DFT results

When a P substitutional on Si (site 1 of 4) in Ge2Si (space group Pmm2) (on 1 of 16 sublattice sites) is calculated with DFT-PBEsol (remark: doubtful), the substitution energy is 0.38 eV.

When a Bi substitutional on Se (site 2 of 4) in Mo4TaS6Se4 (space group Cm) (on 1 of 8 sublattice sites) is calculated with HISS, the density of electronic states g(E) within roughly 0.4 eV on either side of the Fermi level is 0.183 states/eV per atom.

We ran DFT-r2SCAN on the (10-10) surface of SrPd2In (space group P63/mmc) (7.9 Å film) and found that its average nearest-neighbor distance is 2.781 angstrom, its slab thickness d between the centres of the outermost atoms is 6.090 angstrom and its shortest interatomic distance is 2.671 angstrom.

When the neutral S vacancy in Zr3N2S (space group P6_3/mmc) (48-site supercell) is calculated with DFT (LDA), the density of electronic states g(E) within roughly 0.4 eV on either side of the Fermi level is 0.365 states/eV per atom.

We ran MS1 on the neutral Sn vacancy (site 1 of 6) in ordered Sn0.6Si0.4 (space group Cm) (30-site supercell) and found that its density of electronic states g(E) within roughly 0.4 eV on either side of the Fermi level is 0.226 states/eV per atom.

When the (010) surface of ReFeP (space group Pnma) (3.7 Å film) is calculated with DFT-HSE06 (remark: doubtful), the work function is 3.60 eV.

We ran DFT-HSE06 on SnAgSc (space group P6_3mc) (remark: doubtful: it includes the strain energy of another functional's geometry) and found that its ΔEf is -0.53 eV per atom.

When a Cd substitutional on Co (12-fold site) in γ′-tetracobalt nitride (on 1 of 32 sublattice sites) is calculated with PBEsol+DMFT, the largest local d moment surviving at long times in the paramagnet is 1.770 μB and the largest instantaneous d-shell magnetic moment is 1.932 μB.

When a Se substitutional on Si in stannite-type ZnCu2SiTe4 (on 1 of 4 sublattice sites) is calculated with AM05, the calculated highest occupied to lowest unoccupied eigenvalue gap is 0.117 eV.

We ran r2SCAN+D3(BJ)-ATM on a Lu substitutional on Ba (site 1 of 2) in BTO (space group C222_1) (on 1 of 6 sublattice sites) and found that its substitution energy is 1.00 eV.

We ran DFT-PBEsol on the (110) face of InAg2Zr (space group Fm-3m) (4.7 Å thick) and found that its work function is 4.14 eV.

When ZnMgSiO4 (space group Imma) is calculated with DFT-PBEsol, the V/N is 9.9 Å^3/atom.